- tetragonal HfRh5Zn4 (P4/mmm, no. 123): r²SCAN hafnium electric field gradient (Vzz) 6.17 ×10²¹ V/m², EFG asymmetry parameter η at the Hf site 0.00, Hf NQCC (absolute value) 503 MHz, position of the highest-frequency peak in the hafnium NQR spectrum 108 MHz
- monoclinic RbLiBi2Mo4O16 (C2/c, no. 15): r²SCAN electron occupation of the 4d subshell per molybdenum atom 3.4, band center ε_4d − E_VBM of occupied Mo states -4.04 eV, electron occupation of the 2p subshell per oxygen atom 4.8, band center ε_2p − E_VBM of occupied O states -2.40 eV
- rock-salt MgS: r²SCAN average volume of magnesium atoms by Bader partitioning 5.6 Å^3, average volume of sulfur atoms by Bader partitioning 29.6 Å^3
- Rb3Ba2RhO6 (C2/m): r²SCAN barium electric field gradient (Vzz) 21.3 ×10²¹ V/m², EFG asymmetry parameter η at the Ba site 0.16, Ba NQCC (absolute value) 122 MHz, position of the highest-frequency peak in the barium NQR spectrum 61.1 MHz, rhodium electric field gradient (Vzz) 12.2 ×10²¹ V/m², EFG asymmetry parameter η at the Rh site 0.08
- tetragonal Sc2Rh4ZnAl (P4/mmm, no. 123): r²SCAN unscreened Drude ħω_p 4.56 eV, position of the lowest plasmon resonance 13.58 eV, −Re(ε)/Im(ε) at a wavelength of 633 nm 0.40, opaque-surface solar absorptance α_sol 43 %, luminous transmittance of a 10 nm thick film 38 %, energy width ΔE of the hyperbolic window 0.00 eV
- triclinic Mg2In5Ga2 (P-1, no. 2): r²SCAN ωp 6.84 eV, Fermi velocity vF (rms) 10.3 ×10⁵ m/s, ρ·λ 11.5 ×10⁻¹⁶ Ω m², ωp,min 6.11 eV, Drude plasma energy (maximum over directions) 7.41 eV, ρλ along the most favorable axis 10.1 ×10⁻¹⁶ Ω m²
- tetragonal La2Au4AlSi3 (P-4m2, no. 115): r²SCAN reflectivity for light of wavelength 450 nm 52 %, reflectivity for light of wavelength 550 nm 51 %, reflectivity for light of wavelength 633 nm 48 %, reflectivity for light of wavelength 650 nm 48 %
- RbTl2SmBr6 (R3): r2SCAN+rVV10 (remark: 4f levels left out) E above hull 71 meV/atom, theoretical density 4.84 g/cc
- orthorhombic WCr2Al (Imm2, no. 44): r²SCAN ωp 0.53 eV, Fermi velocity vF (rms) 2.37 ×10⁵ m/s, ρ·λ 441 ×10⁻¹⁶ Ω m², ωp,min 0.41 eV, Drude plasma energy (maximum over directions) 0.67 eV, ρλ along the most favorable axis 287 ×10⁻¹⁶ Ω m²
- monoclinic CaLaFeVO6 (Pc, no. 7): r2SCAN+U shifted to the HSE06 gap calculated excess of the optical onset over the energy gap 0.18 eV, direct-transition absorption onset at α = 10 × 10⁴ cm⁻¹ 3.20 eV, direct optical absorption coefficient α at λ = 589 nm 0.00 per μm, limiting efficiency of a 0.5-micrometre-thick solar cell based on the direct absorption spectrum 10.3 %
- monoclinic Rb2Sc2SnS6 (C2/m, no. 12): r2SCAN+rVV10 E above hull 13 meV/atom, cohesion energy 4.54 eV/atom, theoretical density 3.33 g/cc, formation energy with SOC -1.625 eV/atom
- hexagonal CaAuSb (P63mc, no. 186): r²SCAN elastic constant C11 138 GPa, elastic constant C12 73.0 GPa, elastic constant C13 24.3 GPa, elastic constant C33 39.8 GPa, elastic constant C44 27.8 GPa